At the r²SCAN+D3(BJ) level, NaLi5O6 (Cm) (remark: doubtful: it includes the strain energy of another functional's geometry) shows a ΔE_mix vs. C2/m LiO and C2/m NaO of 16.00 meV per atom.